compound; symmetry; functional; result
ScB12C2; Imma; r2SCAN meta-GGA; ρλ along the worst axis 75.3 ×10⁻¹⁶ Ω m²
IrBiP; P2_1/c; r2SCAN meta-GGA; "shortest Ir–P distance 2.34 Å; shortest Bi–P distance 2.67 Å"
PdTi3Se6; R-3; r2SCAN meta-GGA; "free-carrier plasma energy without interband screening 1.93 eV; lowest-energy plasmon 19.79 eV; solar absorptance αs (opaque) 56 %; visible light transmission (VLT) through a 10 nm film 40 %; energy width ΔE of the hyperbolic window 0.00 eV; absorptive part ε2 of the interband dielectric function averaged from 800 to 2500 nm 21"
Y2Pd4Zn5; Fmmm; r2SCAN meta-GGA; "Y 4d projected DOS at the Fermi level (states/eV per Y atom) 1.11; Pd 4d projected DOS at the Fermi level (states/eV per Pd atom) 0.13; Zn 3d projected DOS at the Fermi level (states/eV per Zn atom) 0.010"
C14H14O3; P21; HSE06 hybrid DFT; calculated band gap Eg 3.8 eV
CaMn2(P2O7)2; P1; HSE06 hybrid DFT; calculated band gap Eg 2.9 eV
ZnMnSnO4; P4122; r2SCAN+U; average electron effective mass 0.29 m₀
Li6CoFe(CO3)2(PO4)2; Pm; r2SCAN+U shifted to the HSE06 gap; "photon energy hν at the 1 per micron onset of direct absorption 5.55 eV; calculated blueshift of the absorption onset from the bandgap 2.15 eV; photon energy hν at the 10 per micron onset of direct absorption 6.65 eV; direct contribution to the absorption coefficient at 589 nm 0.00 per μm; limiting efficiency of a 0.5-micrometre-thick solar cell based on the direct absorption spectrum 0.0 %"
TbZn2; Imma; r2SCAN meta-GGA; "Tb 5d projected DOS at the Fermi level (states/eV per Tb atom) 1.11; Zn 3d projected DOS at the Fermi level (states/eV per Zn atom) 0.012"
BaZnNpO5; C2/c; HSE06 hybrid DFT; calculated minimum vertical gap between the valence and conduction bands 3.69 eV
Ti10Sn6Sb; P-31m; r2SCAN meta-GGA; "number of electrons in occupied 5s states per Sb atom 1.5; centre of gravity of the occupied Sb 5s states with respect to the Fermi energy -10.31 eV; number of electrons in occupied 5p states per Sb atom 3.6; centre of gravity of the occupied Sb 5p states with respect to the Fermi energy -3.62 eV"
Sc2ZnGa2; P4/mbm; r2SCAN meta-GGA; "color coordinate L* 77; a* (CIELAB colour) 1; CIELAB b* (+ yellow, − blue) 0.00; CIE 1976 a,b chroma 1"